formula	theory	remark	σ of the lowest one-hop vacancy barrier over sites, charge +2 [eV]
oxygen vacancy (V_O) in amorphous indium gallium zinc oxide with In:Ga:Zn = 1:3:6	HISS	a learned potential made the glass; not checked against measurements	0.32